Computed values

With r²SCAN+rVV10, we obtain for a vanadium atom occupying a Mo lattice site (site 1 of 3) in Mo₃SnS₇Te (P3m1) (on 1 of 9 sublattice sites) a substitution energy of -0.13 eV.

With r²SCAN+SOC, we obtain for an Ag atom occupying a Zn lattice site (site 3 of 3) in Ti₂Zn₅Sn (Pbam) (on 1 of 20 sublattice sites) a density of states within about 0.4 eV of the Fermi level of 0.438 states/eV per atom.

With r²SCAN50, we obtain for CaTiF₆ (R3̄) a computed widest gap near the Fermi level of 11.24 eV and a computed gap between filled and empty levels of 11.24 eV.

With r²SCAN, we obtain for MnFe2Co9 (P4/mmm) a lattice constant a of 2.504 Å and a lattice constant c of 21.55 Å.

With DFT-LDA, we obtain for the (100) surface of Ta2Nb4CN5 (C2/m) (11.3 Å film) (remark: doubtful: it includes the strain energy of another functional's geometry) a surface energy of 2.97 J/m².

With GGA-PBEsol, we obtain for Lu substituting for Ta in Zn3Ta2O8 (C2/c) (1 in 4) a net spin moment of the cell of 2 μB and a largest spin moment on one atom of 0.361 μB.

With r²SCAN+SOC, we obtain for Pt₇Ag₄ (C2/m) a density of states within about 0.4 eV of the Fermi level of 0.721 states/eV per atom.

Calculations on an I atom occupying a Se lattice site in Be₃ZnSe₄ (P4̄3m) (on 1 of 32 sublattice sites) with r²SCAN+D3(BJ) (remark: doubtful) yield a substitution energy of 2.99 eV.

Calculations on a Ru atom occupying a Sc lattice site in rocksalt ScN (Fm3̄m) (on 1 of 16 sublattice sites) with GGA-PBEsol yield a density of states within about 0.4 eV of the Fermi level of 0.199 states/eV per atom, a spin polarisation near the Fermi level of -21.44 %, a net spin moment of the cell of 0.983 μB and a largest spin moment on one atom of 0.469 μB.

With DFT-LDA, we obtain for S substituting for N in V4CP2N (P-3m1) (1 in 4) (remark: doubtful: it includes the strain energy of another functional's geometry) a substitution energy of 2.12 eV.

With MS2, we obtain for a Ge atom occupying a Si lattice site (10-fold site) in Co₂AuSi₄ (R3̄m) (on 1 of 16 sublattice sites) a density of states within about 0.4 eV of the Fermi level of 0.388 states/eV per atom.

With GGA-PBEsol, we obtain for the (11-20) surface of Ba2Pd6SiAs (R-3m) (10.0 Å film) a surface energy of 0.97 J/m².

With r²SCAN+rVV10, we obtain for a (010)-oriented surface of NiCu₅ (Amm2) (5.0 Å thick) (remark: doubtful: it includes the strain energy of another functional's geometry) a surface energy of 2.24 J/m².

Calculations on a (101̄0)-oriented surface of InBiSe₂ (R3̄m) (8.5 Å thick) with GGA-PBEsol yield a surface energy of 0.43 J/m².

With HSEsol, we obtain for a (100)-oriented surface of BaNb₂O₆ (Pbam) (12.1 Å thick) (remark: doubtful: it includes the strain energy of another functional's geometry) a surface energy of 0.79 J/m².

With r²SCAN, we obtain for a (001)-oriented surface of ZnAs₂ (P4₃2₁2) (14.5 Å thick) an electron affinity of 3.53 eV.